| Compound | System | Functional | Remark | Quadrupole coupling C_Q of ¹⁷O [MHz] |
|---|---|---|---|---|
| InGaZnO4 (amorphous, low density, 4.75 g/cm³) | O atom (bonded to 2 In and 1 Zn; 3.91 Å from the defect) at an O vacancy (charge +2; the missing O was bonded to 2 In and 1 Ga; nearest metals In at 2.1 Å, In at 2.3 Å, Ga at 2.7 Å, Ga at 3.3 Å and Ga at 3.9 Å) | HSE06 on r2SCAN geometries | such values missed their lab check; a learned potential made the glass | 4.11 |